First-principles data

compound & case & method & remark & result \\
\hline
amorphous InGaZnO_x (In/Ga/Zn molar ratio 3/1/1) & In atom (neighbours O at 2.06, 2.13, 2.16, 2.19 and 2.22 Å; nearest metal In at 3.22 Å; 2.58 Å from the defect) at an O vacancy holding one H (charge 0; as H on metal; the missing O was bonded to 4 In; nearest metals In at 2.1 Å, In at 2.1 Å, In at 2.6 Å, In at 2.6 Å and In at 2.9 Å) & LAK on r2SCAN geometries & a learned potential made the glass; it may ionize in a larger cell; this form is never the stable one in HSE06 & integrated s spin density within the atom's PAW sphere 0.007 electrons; α minus β p-electron population in the atom's PAW sphere 0.007 electrons; local d spin magnetization in the PAW sphere 0.006 electrons \\
gas-phase dissociation NiCl2(NCMe) → NiCl2 + MeCN & NCMe: acetonitrile & ωB97M-V//ωB97X-D3(BJ) & not checked against measurements & bond strength (BDE, 0 K) 0.91 eV \\
dissociative ionization of gas-phase MoO$_{2}$Cl$_{2}$ by electron impact to give MoO$_{2}$Cl⁺ + Cl + 2e⁻ & - & B2GP-PLYP-D3(BJ)//ωB97X-D3(BJ) & not checked against measurements & thermochemical threshold at 0 K 13.42 eV \\
gas-phase reaction Hf(tBu)(OMe)3 → HfH(OMe)3 + Me2C=CH2 & - & PBE0-D3(BJ) & not checked against measurements & ΔH_298K for the reaction 99.0 kJ/mol; entropy change of the reaction at 298 K and 1 bar 167 J/(mol K) \\